Calculated properties

With rev-vdW-DF2, we obtain for Si4GeSn3 (Cmm2) (+0.8% equibiaxial strain in (001)) a calculated band gap of 0.00 eV.
Calculations on InCdScO4 (R3m) (under 3 GPa) with DFT (PBE) yield a calculated band gap of 1.27 eV.